Simulation summary

Task: estimate the binary-encounter-Bethe (BEB) theory on Hartree-Fock orbitals with an ωB97M-V threshold result for gaseous BH(OtBu) (name: (tert-butoxo)hydridoboron) (remark: not checked against measurements).
Answer: σ<sub>ion</sub> (total, electron impact, 8 eV) 0.0969 Å², σ<sub>ion</sub> (total, electron impact, 10 eV) 0.394 Å², σ<sub>ion</sub> (total, electron impact, 12 eV) 0.650 Å², σ<sub>ion</sub> (total, electron impact, 15 eV) 1.41 Å², σ<sub>ion</sub> (total, electron impact, 20 eV) 4.21 Å² and σ<sub>ion</sub> (total, electron impact, 30 eV) 8.75 Å²

Task: estimate the transition-state theory on rev-vdW-DF2//r²SCAN+rVV10 result for the reaction SiH2Cl2(g) → SiHCl2* + H* (dissociative adsorption; SiHCl2 goes to the Ge atom and H to the Si atom) at the two atoms of one dimer (bare Si and bare Ge) on bare Si<sub>0.75</sub>Ge<sub>0.25</sub>(001)-2×1 surface, epitaxially strained to silicon (−1.0%) (2.36 nm² cell) (remark: r2SCAN+rVV10 missed its lab check on barriers; one random arrangement of the alloy).
Answer: log10 k (s⁻¹) for barrier crossing from the adsorbed state, 800 °C 9.8 and log10 k (s⁻¹) for barrier crossing from the adsorbed state, 1000 °C 10.1

Task: estimate the r²SCAN+rVV10 result for one H2 molecule in hydrogenated amorphous silicon nitride (a-SiN:H, 20 at.% H, Si<sub>44</sub>N<sub>62</sub>H<sub>26</sub> supercell) (remark: not checked against measurements; the glass is a bond-switching model).
Answer: median permeation barrier over 5 cells (highest point on the lowest-barrier path through the glass, relative to the free gas) 0.92 eV, median ZPE-corrected permeation barrier over 5 cells, from the free gas to the highest point of the easiest path through the amorphous network 1.08 eV, median migration energy E<sub>m</sub> of 5 model cells (deepest site to the peak of the lowest-barrier path across the glass) 0.90 eV and diffusion barrier including zero-point energy, from the lowest-energy site to the top of the easiest path through the glass (median over 5 cells) 0.96 eV

Q: What does RPBE//rev-vdW-DF2 give for CCCCC* → CCCC* + C* on Rh(111) (remark: not checked against measurements)?
A: The reaction energy relative to isolated adsorbed species, without coadsorbate interactions is -0.21 eV.

Q: What does HSE06 on r²SCAN geometries (VASP) give for one B atom replacing C at a (6,2) stacking fault (double Shockley type) on the (0001) plane of SiC [P6<sub>3</sub>mc] (4H polytype, Zhdanov numbers counted towards the Si face, charge -1) (remark: not checked against measurements; uncertain by about 0.01 eV from the potential step across the fault)?
A: The energy change on moving the guest from a bulk cubic site on its lower-energy side of the polar fault to the site nearest the fault plane (negative if bound) is 0.165 eV and the energy change on moving the guest from a bulk cubic site on its lower-energy side of the polar fault to the lowest-energy site near the fault (negative if bound) is 0.099 eV.

Task: estimate the r²SCAN+rVV10 result for the removal of one surface atom as H2O(g) on initially bare α-quartz SiO2(0001), closed by siloxane bridges, after adsorbing 3.5 HF per nm² (1.44 nm² cell) (remark: not checked against measurements; a rebuilt layer, which a real surface needn't reach; an upper bound).
Answer: energy of removal at the most favourable site found, using surface ligands where any are needed 1.62 eV

Q: What does a collision-limit estimate on CCSD(T)//PBE0-D3(BJ) give for the gas-phase reaction [InMe2Cl]2 → 2 InMe2Cl (remark: not checked against measurements)?
A: The upper bound on log10(k∞/s⁻¹) at 200 °C is 3.2, the upper bound on log10(k∞/s⁻¹) at 300 °C is 5.8 and the upper bound on log10(k∞/s⁻¹) at 400 °C is 7.7.

Task: estimate the PW6B95-D3(BJ)//ωB97X-D3(BJ) result for the exchange reaction RhCl3(g) + Al(CH3)3(g) → Rh(CH3)Cl2(g) + Al(CH3)2Cl(g) (remark: not checked against measurements; a ground state's spin is unsure).
Answer: enthalpy of reaction at 298 K -162.1 kJ mol⁻¹

Q: What does r²SCAN+rVV10//rev-vdW-DF2 give for the transfer of one hydrogen atom from adsorbed MoO(NH<sub>2</sub>)(OH) to the Mo/N-terminated β-Mo<sub>2</sub>N(001) surface to leave adsorbed MoO<sub>2</sub>(NH<sub>2</sub>) (remark: the same calculation in rev-vdW-DF2 missed its lab check)?
A: The forward activation barrier from the adsorbed reactant is 1.08 eV.

Task: estimate the r²SCAN-D4//ωB97X-D3(BJ) result for gaseous GaCl3(PMe3) (name: trichloro(trimethylphosphine)gallium) (remark: not checked against measurements).
Answer: vertical ionization potential 9.32 eV, adiabatic ionization energy (AIE) 8.86 eV, EA_ad 0.65 eV and anion vertical detachment energy 2.40 eV

Task: estimate the DFT (r2SCAN) result for an O vacancy near the interface of SiO<sub>2</sub> on Si-strained Si<sub>0.5</sub>Ge<sub>0.5</sub>(001) (0.3 Å into the Si0.5Ge0.5 from interface 1, at a site bonded to 2 Si, Fermi level at the VBM of Si0.5Ge0.5, against O2 molecules) (remark: one site in one model; not checked against measurements).
Answer: ΔH<sub>f</sub> (q = 0) 5.18 eV

Q: What does r²SCAN+rVV10 give for wurtzite-structure Al<sub>0.75</sub>Sc<sub>0.25</sub>N with 16.7% of its cation sites occupied by Y ((0001) film at -1% biaxial strain, one quasi-random Al28Sc12Y8N48 cell, lowest unconstrained path found for polarization reversal in 48 formula units)?
A: The V<sub>TS</sub> per cation is 25.14 Å3, the saddle-point c/a ratio is 1.589 and the calculated E<sub>g</sub> (at the transition state) is 3.11 eV.

Task: estimate the PBEsol on r²SCAN geometries result for Cu migration by the vacancy mechanism in NiSi [Pnma] (on Ni's site, paired with a vacancy of Ni, axes b < a < c) (remark: the same calculation in r2SCAN missed its lab check).
Answer: diffusion activation energy at constant vacancy concentration 2.40 eV

Task: estimate the LAK on r²SCAN geometries result for an O atom (neighbours Ga at 1.86 Å (which has 4 O), Ga at 1.91 Å (3 O), Ga at 1.92 Å (4 O); 3.04 Å from the defect) at an O vacancy (charge +1; the missing O was bonded to 1 Ga and 3 Zn; nearest metals Ga at 1.8 Å, Zn at 2.1 Å, Zn at 2.7 Å, Ga at 2.8 Å and Zn at 3.1 Å) in amorphous gallium-zinc oxide (1:1 Ga:Zn) (remark: not checked against measurements; a learned potential made the glass; this form is never the stable one in HSE06).
Answer: isotropic component of the ¹⁷O hyperfine tensor -68.6 MHz, principal ¹⁷O hyperfine coupling constant of smallest magnitude -60.9 MHz, ¹⁷O hyperfine tensor eigenvalue of second-largest magnitude -61.0 MHz and largest-magnitude principal value of the ¹⁷O hyperfine tensor -84.0 MHz

Q: What does DFT (r2SCAN) give for a Ga atom (bonded to 4 O; 3.78 Å from the defect) at interstitial H (charge +1; as a hydroxyl; nearest metals Zn at 2.4 Å, Ga at 2.4 Å, In at 2.4 Å, Ga at 2.8 Å and In at 2.8 Å) in amorphous In-Ga-Zn-O (In:Ga:Zn = 1:2:1) (remark: not checked against measurements; a learned potential made the glass; without the cell's charged background, about 0.2 eV higher per unit of positive charge; with the core hole its sign may differ)?
A: The Ga 1s XPS binding energy shift (initial-state approximation) referenced to the mean of all Ga sites in the defect-free film is 0.07 eV and the Ga 1s BE shift (initial state only, same atom, defective minus pristine) is -0.03 eV.

Q: What does r²SCAN+rVV10//rev-vdW-DF2 give for the reaction Ti(N(CH3)2)(NH3)(Cp)* → Ti(HN(CH3)2)(NH2)(Cp)* on N/Ti-terminated TiN(100) (remark: this method puts whole depositions too far uphill)?
A: The reaction energy relative to isolated adsorbed species, without coadsorbate interactions is 0.00 eV.

Task: estimate the B2GP-PLYP-D3(BJ)//ωB97X-D3(BJ) result for the gas-phase dissociative electron attachment e⁻ + TaO2Br → TaOBr⁻ + O (remark: not checked against measurements).
Answer: E<sub>th</sub> (thermochemical, 0 K) 5.25 eV

Task: estimate the optB88-vdW//r²SCAN+rVV10 result for the reaction Ti(NMe2)4 → C8H23N4Ti* + H* (by C-H scission; Ti(NMe2)4 = tetrakis(dimethylamido)titanium) on clean copper (111) surface (0.88 nm² cell) (remark: not checked against measurements).
Answer: reaction energy before product desorption, relative to the separated reactants -0.47 eV

Q: What does CCSD(T)//ωB97X-D3(BJ) give for the gas-phase dissociative electron attachment e⁻ + BH2(OtBu) → BH(OtBu) + H⁻ (remark: not checked against measurements)?
A: The E<sub>th</sub> (thermochemical, 0 K) is 3.67 eV.

Q: What does B2GP-PLYP-D3(BJ)//ωB97X-D3(BJ) give for gaseous RuEt(CO)⁻ (singlet, anion of: carbonyl(ethyl)ruthenium) (remark: a ground state's spin is unsure)?
A: The ΔE(singlet → triplet) excluding zero-point energy is 0.51 eV.

Q: What does hybrid DFT (HSE06) give for interstitial P in zinc-blende CdS [F-43m] (remark: a lower state may be missing; a charge may not be stable; this method missed its lab check on levels)?
A: The zero-phonon line energy E<sub>ZPL</sub> for capture of an electron by the defect with charge +2 is 1.20 eV, the d<sub>FC</sub> (electron capture, initial charge state +2) is 0.68 eV, the emission maximum assuming radiative electron capture by a center of charge +2 is 0.52 eV and the spectral width of the emission at room temperature (e⁻ capture, initial q = +2) is 0.46 eV.

Task: estimate the ωB97X-D3(BJ) result for gaseous RuCpMe(CO)⁻ (doublet, anion of: carbonyl(cyclopentadienyl)(methyl)ruthenium).
Answer: integrated Hirshfeld spin density on the methyl group 0.04 and Hirshfeld spin population on the carbonyl ligand 0.05

Task: estimate the ωB97X-D3(BJ) result for gaseous Mo(O)H2⁻ (doublet, anion of: dihydridooxomolybdenum) (remark: a ground state's spin is unsure).
Answer: Mo partial atomic charge (Hirshfeld) -0.02 e, O partial atomic charge (Hirshfeld) -0.46 e, Hirshfeld charge on each H atom -0.26 e, Hirshfeld spin population on the Mo atom 1.00, Hirshfeld spin population on the O atom -0.03 and Hirshfeld spin density on each hydrogen atom 0.01

Q: What does transition-state theory with Eckart tunneling on CCSD(T)//ωB97X-D3(BJ) give for WO<sub>2</sub>Cl<sub>2</sub> + HCHO → W(HCOO)(OH)Cl<sub>2</sub> (addition, gas phase) (remark: not checked against measurements; needs a change of spin, so may be far slower; may be far slower at low pressure; a path in another spin may be far faster; strong spin-orbit coupling is left out; its basis overbinds saddles with such heavy atoms, so the barrier is probably too low)?
A: The log10(k<sub>∞</sub>/cm³ molecule⁻¹ s⁻¹) at 100 °C on the singlet surface is -43.8, the log10(k<sub>∞</sub>/cm³ molecule⁻¹ s⁻¹) at 200 °C on the singlet surface is -38.2, the log10(k<sub>∞</sub>/cm³ molecule⁻¹ s⁻¹) at 300 °C on the singlet surface is -34.3 and the log10(k<sub>∞</sub>/cm³ molecule⁻¹ s⁻¹) at 400 °C on the singlet surface is -31.5.